PbSn3 [P-6m2]
functional: DFT-PBEsol
volumetric mass density: 7.72 g/cm³
Fermi-level density of states: 0.51 per eV per atom

MoO(PO4) [P4/n]
functional: r²SCAN+U+rVV10
calculated smallest direct gap: 2.24 eV

Rb2AlTi2BO8 [P3]
functional: DFT (r2SCAN)
E_form: -2.92 eV/atom

MnSiN2 [I-42d]
functional: DFT (r2SCAN)
maximum local magnetic moment: 3.79 μB
saturation magnetization: 0.00 T
energy of the lowest non-ferromagnetic order relative to the ferromagnetic state: -351 meV per magnetic atom

tetragonal CuRh2O4
functional: DFT (r2SCAN)
K0: 176 GPa

ZnFeInO4 [P3m1]
functional: r²SCAN+U+rVV10
volumetric mass density: 6.06 g/cm³
formation energy ΔEcp relative to the most competing phases: 25 meV atom⁻¹

Ca4Mn4ScO11 [P1]
functional: r²SCAN+U
volumetric mass density: 4.27 g/cm³
formation energy ΔEcp relative to the most competing phases: 62 meV atom⁻¹

rubidium hexafluorobismuthate [R-3]
functional: hybrid DFT (HSE06)
calculated smallest direct gap: 5.57 eV
volumetric mass density: 4.61 g/cm³

CsLiPt [P4/nmm]
functional: DFT (r2SCAN)
net magnetization: 0.00 μB per atom

Ca2Ni3Ge [R-3m]
functional: DFT (r2SCAN)
calculated energy band gap: 0.00 eV

Na2Li5Ca4Bi5 [I-4]
functional: hybrid DFT (HSE06)
calculated smallest direct gap: 1.61 eV

AgBeAlTe3 [Cc]
functional: hybrid DFT (HSE06)
calculated smallest direct gap: 2.10 eV
volumetric mass density: 5.27 g/cm³
formation energy ΔEcp relative to the most competing phases: 34 meV atom⁻¹